Computed values

HSE06 predicts that Lu on the Hf site complexed with Sc on the Hf site in baddeleyite-type HfO2 (remark: the host may rearrange around Lu_Hf–Sc_Hf(+2); shallow levels aren't counted) has a highest stable charge of 2 e.
HSE06 gives Al on the Si site complexed with O on the C site in 4H-SiC (remark: shallow levels aren't counted) a highest stable charge of 1 e and a lowest stable charge of -1 e.